{"formula": "tantalum digermanide (TaGe2)", "sg": "P6222", "expt.": "density = 11.392 g/cm³ (CrSi2 type, X-ray density)", "xc": "DFT (PBEsol)", "density [g cm⁻³]": 11.42, "decomposition energy (negative if stable) [meV per atom]": -73, "Fermi-level density of states [per eV per atom]": 0.41}
{"formula": "Ba3Ti3O6(BO3)2", "sg": "P-62m", "xc": "r2SCAN meta-GGA", "density [g cm⁻³]": 4.99, "decomposition energy (negative if stable) [meV per atom]": 14, "E_coh per atom [eV/atom]": 6.55}
{"formula": "LaSnBi", "sg": "Cmcm", "xc": "rev-vdW-DF2", "density [g cm⁻³]": 8.36, "decomposition energy (negative if stable) [meV per atom]": 3, "Fermi-level density of states [per eV per atom]": 0.40}
{"formula": "BaMn2Ge2", "sg": "I4/mmm", "xc": "r2SCAN meta-GGA", "density [g cm⁻³]": 5.94, "decomposition energy (negative if stable) [meV per atom]": -60, "E_coh per atom [eV/atom]": 3.74, "Fermi-level density of states [per eV per atom]": 0.18}
{"formula": "Y3Co4", "sg": "Immm", "xc": "r2SCAN meta-GGA", "density [g cm⁻³]": 6.16, "decomposition energy (negative if stable) [meV per atom]": 22, "E_coh per atom [eV/atom]": 4.57, "Fermi-level density of states [per eV per atom]": 0.23}
{"formula": "Al4GeO8", "sg": "C2/m", "expt.": "Al4GeO8 (phase not stated): density = 3.63 g/cm³", "xc": "r2SCAN meta-GGA", "density [g cm⁻³]": 3.99, "decomposition energy (negative if stable) [meV per atom]": 16, "E_coh per atom [eV/atom]": 6.11}
{"formula": "tristrontium aluminate (Sr3Al2O6)", "sg": "P21/c", "xc": "r2SCAN meta-GGA", "density [g cm⁻³]": 4.41, "decomposition energy (negative if stable) [meV per atom]": 63, "E_coh per atom [eV/atom]": 5.84}
{"formula": "MnFePd6", "sg": "P4/mmm", "xc": "r2SCAN meta-GGA", "density [g cm⁻³]": 10.66, "decomposition energy (negative if stable) [meV per atom]": 0, "E_coh per atom [eV/atom]": 4.33, "Fermi-level density of states [per eV per atom]": 0.65}
{"formula": "La3FeO6", "sg": "Cmc21", "xc": "r2SCAN+U", "density [g cm⁻³]": 5.94, "decomposition energy (negative if stable) [meV per atom]": 10}
{"formula": "wurtzite ZnTe", "sg": "P63mc", "expt.": "ZnTe (F-43m): density = 5.51 g/cm³ (300 K); ZnTe (ZnS type, F-43m): cohesive energy = 109 kcal/mol (atomization enthalpy at 298 K, thermochemical cycle)", "xc": "r2SCAN+rVV10", "density [g cm⁻³]": 5.70, "decomposition energy (negative if stable) [meV per atom]": 6, "E_coh per atom [eV/atom]": 2.62}
{"formula": "L12 Cu3Au", "xc": "r2SCAN meta-GGA", "density [g cm⁻³]": 12.36, "decomposition energy (negative if stable) [meV per atom]": -10, "E_coh per atom [eV/atom]": 3.82, "Fermi-level density of states [per eV per atom]": 0.26}
{"formula": "LaBi5O9", "sg": "Cm", "xc": "r2SCAN+rVV10", "density [g cm⁻³]": 8.89, "decomposition energy (negative if stable) [meV per atom]": 73, "E_coh per atom [eV/atom]": 4.54}
{"formula": "CuCdF4", "sg": "I4/mcm", "xc": "r2SCAN meta-GGA", "density [g cm⁻³]": 5.73, "decomposition energy (negative if stable) [meV per atom]": -11, "E_coh per atom [eV/atom]": 3.59}
{"formula": "Y(OH)2Cl", "sg": "P21/m", "xc": "r2SCAN+rVV10", "density [g cm⁻³]": 3.76, "decomposition energy (negative if stable) [meV per atom]": -57, "E_coh per atom [eV/atom]": 5.03}
{"formula": "YSb3S6", "sg": "P21/m", "xc": "r2SCAN meta-GGA", "density [g cm⁻³]": 4.24, "decomposition energy (negative if stable) [meV per atom]": 4, "E_coh per atom [eV/atom]": 3.77}
{"formula": "Cr7Re6", "sg": "R-3m", "xc": "DFT (PBEsol)", "density [g cm⁻³]": 14.91, "decomposition energy (negative if stable) [meV per atom]": -22, "Fermi-level density of states [per eV per atom]": 0.86}